Calculated properties

FePd (iron palladium) (space group R3̄m, no. 166), (0001) plane strained biaxially by -3%, remaining dimensions unchanged
functional: MACE-MPA-0 (machine-learned potential)
E(ε) − E(0): 34.19 meV per atom
mean biaxial stress (tension positive): -14.05 GPa

Ag₃Cu₃Sn₂ (space group Amm2, no. 38), uniaxial strain ε = -0.5% along [010]
functional: SevenNet-0 (machine-learned potential)
E(ε) − E(0): 0.055 meV per atom
axial stress under uniaxial loading (tensile positive): -0.211 GPa

S₂Se₂SnZr (space group C2, no. 5), uniaxial strain ε = -1.5% along [010]
functional: DFT (PBE)
E(ε) − E(0): 0.181 meV per atom
axial stress under uniaxial loading (tensile positive): -0.128 GPa

SrTiO₃ (STO) (space group P4mm, no. 99), (001) plane strained biaxially by +1.6%, remaining dimensions unchanged
functional: MACE-MPA-0 (machine-learned potential)
E(ε) − E(0): 7.634 meV per atom
mean biaxial stress (tension positive): 5.936 GPa

Ge₄SSe₃ (space group Pm, no. 6), uniaxially strained by +3.6% along [100], zero transverse strain
functional: rVV10
E(ε) − E(0): 3.181 meV per atom
axial stress under uniaxial loading (tensile positive): 1.108 GPa

C₄Ge₃Si (space group P4̄3m, no. 215), (111) plane strained biaxially by +3%, remaining dimensions unchanged
functional: DFT (PBEsol)
E(ε) − E(0): 31.09 meV per atom
mean biaxial stress (tension positive): 13.60 GPa

Co3NiSi8 (space group C2/m), +1% uniaxial strain along [010], other dimensions held
functional: GFN1-xTB (tight binding)
E(ε) − E(0): 0.985 meV per atom
axial stress under uniaxial loading (tensile positive): 2.044 GPa

Al₂O₃ (aluminum oxide) (space group R3m, no. 160), uniaxial strain ε = -2.4% along [0001]
functional: rigid-ion Morse (force field)
E(ε) − E(0): 5.127 meV per atom
axial stress under uniaxial loading (tensile positive): -7.831 GPa